Simulation summary

## O₆PbRuSc₂ (space group R3), ε_biax = +2% in the (0001) plane, all other strains zero
LDA results
magnetic moment per atom: 0.20 μ_B/atom

## SrMoF6 (space group C2/m), +1.5% biaxial strain in the (100) plane
LDA results
magnetic moment per atom: 0.25 μ_B/atom

## LiLu₂O₆Ru (space group P2₁/c), under uniaxial strain of -0.8% in the [010] direction
PBEsol results
magnetic moment per atom: 0.30 μ_B/atom

## As₂VZr (space group P6₃mc), at the lattice parameters of ZrTiAs₂
PBEsol+SOC results
magnetic moment per atom: 0.35 μ_B/atom

## AsIr₂O₈P (space group Imm2)
r2SCAN+rVV10 results
magnetic moment per atom: 0.00 μ_B/atom

## MoRuIrO6 (space group P3m1), +0.5% biaxial strain in the (0001) plane
r2SCAN results
magnetic moment per atom: 0.21 μ_B/atom

## Co₂Ni₂PdPt (space group Imm2)
r2SCAN results
magnetic moment per atom: 0.99 μ_B/atom

## CrLiSe₂ (space group R3m)
HSE06 results
magnetic moment per atom: 0.75 μ_B/atom